Calculated properties

CdPd3 in P6_3/mmc, No. 194
functional: r²SCAN+rVV10
theoretical VBM–CBM gap: 0.00 eV